According to rSCAN, ScV2N2 (Immm) has a mean density of states in a window of roughly ±0.2 eV centred on E_F of 0.473 states/eV per atom.

At the DFT-LDA level, TiRhCu4 (F-43m) shows a mean density of states in a window of roughly ±0.2 eV centred on E_F of 0.720 states/eV per atom.

According to BLYP, AlCuNi₂ (#119) has a mean density of states in a window of roughly ±0.2 eV centred on E_F of 0.563 states/eV per atom and a mean magnitude of the group velocity on the Fermi surface of 4.565 10⁵ m/s.

At the optB88-vdW level, Pb₂ZnCdAs₄ (#82) shows a mean density of states in a window of roughly ±0.2 eV centred on E_F of 0.083 states/eV per atom.